First-principles data

RPBE//rev-vdW-DF2 run on the reaction N2* → 2 N* on Al/Ni-terminated NiAl(110) finished: transition-state energy referenced to the vapour-phase reactant = 2.66 eV
r2SCAN meta-GGA run on hafnium orthosilicate (space group I4_1/amd), Si_Hf-F_O associate, charge -1, C1 symmetry, atom: the defect's F, with 1 Si and 1 Hf as neighbours finished: Si–F–Hf bond angle = 102 deg
DD-PBE0 on HSE06 geometries run on Si2N2O (space group Cmc21), Sb on Si's site, charge 0, spin 1/2, about C1 symmetry, nucleus: Sb with 1 O at 1.98 Å and 3 N at 1.99 to 2.02 Å, part of the defect and with the most spin finished: ¹²¹Sb quadrupolar coupling constant CQ = 186 MHz, Voronoi atomic spin population ρ = 0.384 electrons
r2SCAN meta-GGA run on gallium(III) nitride (space group P6_3mc), N vacancy at the pure-edge threading dislocation with b = a, Burgers vector 1/3⟨11-20⟩, line along [0001], glide plane (1-100), core structure: 5/7 ring, one defect per 10.4 Å of line (remark: this method missed its lab check in Si) finished: dislocation binding energy of the defect with charge +1, positive if attractive = 2.68 eV
DFT (PBEsol) run on Al occupying one Hf site in a monoclinic HfO2(010) stack with W(110) top and bottom electrodes and extra O at an areal density of 5.6 nm⁻², 6-fold O-coordinated site in m-HfO2, 3.0 Å from the electrode's outermost plane at interface 1, 9.4×10¹³ cm⁻² (remark: one site in one model; another form of the defect shifts it differently; only its sign was checked against measurements) finished: change in n-type Schottky barrier height, ΔSBH_n (positive with rising EWF) = 0.07 eV
r2SCAN+rVV10 run on HF-covered Si(110):H (one H atop each top-layer Si atom, 2.4 adsorbed HF per nm²), 1.25 nm² surface cell (remark: a rebuilt layer, which a real surface needn't reach) finished: Bader charge state (average net charge) of newly added H attached to 1 Si = -0.67 e, mean H-Si bond length for added H bonded to 1 Si = 1.488 angstrom
ωB97M-V//ωB97X-D3(BJ) run on gaseous SnMe2(CH2tBu), name: dimethyl(neopentyl)tin (remark: not checked against measurements) finished: EA_ad = 1.66 eV
optB88-vdW//rev-vdW-DF2 run on CH3I adsorbed on Ni-terminated δ-Ni2Si(100) (axes b < a < c) (remark: the same calculation in rev-vdW-DF2 missed its lab check on binding energies) finished: harmonic Gibbs free energy of adsorption at 10 Pa and 200 °C = 0.05 eV, harmonic Gibbs free energy of adsorption at 10 Pa and 300 °C = 0.28 eV, harmonic Gibbs free energy of adsorption at 10 Pa and 400 °C = 0.51 eV
ωB97X-D3(BJ) run on transition state of the gas-phase reaction HfCpCl3 + SiH3NHSiH3 → Hf(N(SiH3)2)Cl3 + CpH, singlet path; second reactant: a molecular model of an imide bridge; surface modeled: silicon nitride (remark: another of the model's groups binds in the highest saddle, which may lie too low) finished: imaginary frequency magnitude = 1279 cm^-1, r_Hf–Si (extra reactant–reactant bond) = 2.95 angstrom, Mayer bond order of the extra hafnium–silicon bond connecting the two reactant fragments = 0.21, r_Hf–H (extra reactant–reactant bond) = 2.47 angstrom, Mayer bond order of the extra hafnium–hydrogen bond connecting the two reactant fragments = 0.15, Σq_Hirshfeld (atoms of reactant 1) = -0.02 e
r2SCAN ΔSCF run on a-Ga-Zn-O (cation ratio Ga:Zn = 1:2), metal atom (of those within 4 Å) whose 1s level changes most at an O vacancy (charge +2) (remark: not checked against measurements; a learned potential made the glass; without the cell's charged background, about 0.2 eV higher per unit of positive charge; some sites include a lasting rearrangement of the glass) finished: Zn 2p BE shift vs. the defect-free film's Zn mean (average of 6 Zn sites) = 0.59 eV, minimum Zn 2p core-level binding-energy shift over 6 Zn sites (relative to the Zn mean in the defect-free film) = 0.17 eV, Zn 2p chemical shift with respect to the average Zn 2p binding energy in the defect-free film, highest of 6 sites where that atom is zinc = 1.09 eV
r2SCAN+rVV10 run on slab model of the orthorhombic Pbcn HfO2 (111) surface (free-standing, 5 cation layers), orientation given for a 4.9 × 5.7 × 5.2 Å bulk cell, each surface carrying 1 adsorbed HF per 48 Å² (remark: not checked against measurements; sensitive to the arrangement of H; the k-mesh can miss a band edge) finished: EA (bulk band edge, mean of both faces) = 2.66 eV
B3LYP-D4/C-PCM run on the third transition state in the aqueous oxidation of the Ge-Si bond of Ge(OSiH3)3-SiH3 (a cluster model of SiGe under its native oxide) by HO2⁻, 3 further explicit waters, etchant at 1 mol/L, multistep oxidation; at this point: Ge-Si breaks finished: Ge-Si bond distance (bond to the leaving group) = 2.548 angstrom, imaginary frequency magnitude = 56 cm^-1
LAK on r2SCAN geometries run on amorphous In-Ga oxide (In:Ga = 3:1), In atom (bonded to 4 O; to 5 O without the defect; 3.24 Å from the defect) at interstitial H (charge +1; as a hydroxyl; nearest metals In at 2.4 Å, Ga at 2.7 Å, In at 2.7 Å, In at 2.8 Å and In at 2.9 Å) (remark: such values missed their lab check, which had only other elements; a learned potential made the glass; the sign means little, as η is near 1) finished: ¹¹⁵In nuclear quadrupole coupling constant (C_Q) = -248 MHz
r2SCAN meta-GGA run on am-InGaZnO4, O atom (bonded to 1 In, 1 Ga and 1 Zn; 2.85 Å from the defect) at an O vacancy holding two H (charge +2; as one H on metal and a hydroxyl; the missing O was bonded to 2 In, 1 Ga and 1 Zn; nearest metals In at 2.0 Å, Zn at 2.1 Å, Ga at 2.3 Å, In at 2.8 Å and Zn at 3.2 Å) (remark: such values missed their lab check; a learned potential made the glass) finished: C_Q(¹⁷O) = 4.89 MHz, electric-field-gradient (EFG) asymmetry η = 0.54
r2SCAN+rVV10 run on calcium- and silicon-codoped wurtzite GaN, with 16.7% and 16.7% of cation sites occupied, respectively, unstressed, disorder represented by a single Ga32Ca8Si8N48 quasirandom cell finished: cell volume per cation = 23.56 Å³, c/a ratio = 1.610, ⟨u⟩ = 0.3803
r2SCAN+rVV10 run on calcium- and germanium-codoped wurtzite GaN, with 8.33% and 8.33% of cation sites occupied, respectively, 0 GPa, one Ga40Ca4Ge4N48 quasirandom supercell, spatially uniform +P to −P switching through P6_3/mmc (remark: this method missed its lab check; real films switch at far lower fields) finished: intrinsic coercive field from the maximum slope of the switching path, forward = 41.2 MV/cm, theoretical intrinsic coercivity from the steepest slope of the polarization-reversal path, backward = 41.1 MV/cm